Simulation summary

crystal & space group & theory & volume [Å³ per atom] \\
\hline
hexagonal MnCoGe & P6_3/mmc & DFT-PBE & 12.3 \\
In3Ag5S4 & Cm & DFT-PBEsol & 25.0 \\